Computed values

Calculations on In3Al2AsSb4(100) in I-4m2 (8.9-Å-thick slab) with SCAN+rVV10 yield a calculated bandgap of 0.65 eV.
With DFT (PBEsol), we obtain for the (110) surface of FeCoNi3 in I4mm (5.2 Å film) a work function φ of 4.91 eV.
With DFT-LDA, we obtain for a neutral tellurium-on-tungsten antisite defect in W2TiMoTe8 in P1 (24-atom supercell, referenced to the pure elements) (remark: doubtful: it includes the strain energy of another functional's geometry) a formation enthalpy of 1.85 eV.
With r2SCAN meta-GGA, we obtain for SnSiO4 in F-43m an atomic volume of 22.3 Å³ per atom.
With r2SCAN meta-GGA, we obtain for the (101) surface of AgSn4 in P4/nbm (8.8 Å film) (remark: doubtful) an electronic density of states near the Fermi level (within about 0.2 eV) of 0.339 states/eV per atom.
Calculations on a neutral S vacancy (site 4 of 4) in KV5S8 in C2/m (28-atom cell, from the pure elements) with PET-OMat-S (machine-learned potential) (remark: doubtful: the cell, or its vacuum, may be too small for this result) yield a formation enthalpy of 1.79 eV.
Calculations on C substituting for S in La3S4 in I-43d (1 in 16) with r2SCAN-L (remark: doubtful: the average over energy may be far from the value at the Fermi level itself, and can even change the other way) yield an electronic density of states near the Fermi level (within about 0.4 eV) of 0.610 states/eV per atom.
With r2SCAN meta-GGA, we obtain for ZrTa2C3 in C2/c an atomic volume of 11.7 Å³ per atom.
Calculations on LaPd4Ge2(001) in P42/mnm (9.8-Å-thick slab) with WC yield a work function φ of 3.75 eV.
With DFT-LDA, we obtain for Hf3Au5 in P4/mmm an electronic density of states near the Fermi level (within about 0.4 eV) of 0.539 states/eV per atom.
With r2SCAN meta-GGA, we obtain for a neutral P-on-Li antisite in LiCoPO4 in C2/c (42-atom cell, from the pure elements) a formation enthalpy of 7.07 eV.
With HISS, we obtain for an isolated sheet of GeO in Pmn21 (1L nanosheet) a calculated min. direct gap of 4.345 eV.
Calculations on Sc2Co2Si(100) in Immm (7.5-Å-thick slab) with DFT-LDA yield an electronic density of states near the Fermi level (within about 0.2 eV) of 0.979 states/eV per atom.
With HSE06 hybrid DFT, we obtain for Y2RuPt3Ga4 in P-4m2 an electronic density of states near the Fermi level (within about 0.4 eV) of 0.392 states/eV per atom.
Calculations on Mg2PdAu3Zn10 in Cm with HSE06 hybrid DFT yield a calculated bandgap of 0.00 eV.
Calculations on the (100) surface of FePd2Cu in I4/mmm (9.7 Å film) with DFT (PBEsol) yield an electronic density of states near the Fermi level (within about 0.2 eV) of 0.752 states/eV per atom, a spin polarization ratio near the Fermi energy of -65.64 % and a maximum local spin moment of 3.333 μ_B.
Calculations on a neutral zinc vacancy in TiAuZn2 in Fm-3m (32 atoms per supercell) with r2SCAN meta-GGA yield an electronic density of states near the Fermi level (within about 0.4 eV) of 0.691 states/eV per atom.
Calculations on RuPd7 in Fm-3m with DFT-LDA yield an electronic density of states near the Fermi level (within about 0.4 eV) of 1.647 states/eV per atom.
With HSE06 hybrid DFT, we obtain for Co2PdNi6(001) in C2/m (14.2-Å-thick slab) a magnetic moment of 1.06 μB per atom.
Calculations on a neutral germanium vacancy (site 1 of 2) in Nb5SnGe2 in Fmmm (32-atom supercell, referenced to the pure elements) with PET-OMAD-S (machine-learned potential) yield a formation enthalpy of 3.01 eV.
Calculations on a neutral tellurium vacancy (next to 3 Zr) in a sheet of Zr2VTe6 (27 atoms per supercell) with DFT (PBEsol) yield a z_max − z_min of the atomic positions of 3.747 Å, an average outward displacement of the defect's nearest neighbors of 0.256 Å and a maximum atomic displacement in the host lattice of 0.333 Å.
Calculations on ScSb5Se3Te6 in Cm with DFT-LDA yield a CBM effective mass of 0.25 m₀.
With DFT (PBEsol), we obtain for Mg4Pt2Ga3(110) in C2/m (8.1-Å-thick slab) a surface formation energy of 1.27 J/m2.
With DFT (PBEsol), we obtain for sulfur incorporated on the oxygen sublattice (site 2 of 4) in Ba4Ti3O10 in Fmm2 (1/20 substitution) an energy of substitution of 2.22 eV.
With TASK, we obtain for CaSn2Te3(10-10) in P-3m1 (7.7-Å-thick slab) an EA of 3.67 eV.
With BEEF-vdW, we obtain for VSnO4 in I41md (remark: doubtful: the gap is so narrow that the bands may be crossed or inverted) a calculated bandgap of 0.06 eV.
With BEEF-vdW, we obtain for TaNb3Al12 in P2/m an electronic density of states near the Fermi level (within about 0.4 eV) of 0.176 states/eV per atom.
With r2SCAN+rVV10, we obtain for Ag2NiGaF8(010) in Cmmm (3.7-Å-thick slab) an electronic density of states near the Fermi level (within about 0.2 eV) of 0.304 states/eV per atom and a maximum local spin moment of 1.495 μ_B.
Calculations on Cr2Rh3 in I4/mmm with DFT (PBEsol) (remark: without LO-TO splitting) yield a maximum zone-center phonon frequency (no LO-TO splitting) of 293 cm^-1.
Calculations on a neutral aluminum vacancy (site 4 of 4) in InGaAl4P6 in P3m1 (48 atoms per supercell) with DFT-LDA (remark: doubtful: the moment doesn't fit the electron count, so bands are partly filled on this k-mesh) yield a total magnetic moment per cell of 1.2 μ_B and a maximum local spin moment of 0.533 μ_B.
With HSEsol+SOC, we obtain for gallium incorporated on the zinc sublattice in LaPt2Zn2 in I4/mmm (25% Ga doping) an electronic density of states near the Fermi level (within about 0.4 eV) of 0.408 states/eV per atom.
Calculations on a (010)-cut slab of Ni5Si (~11 Å thick, outermost Ni replaced by Co) with HSE12s yield a magnetic moment of 0.89 μB per atom.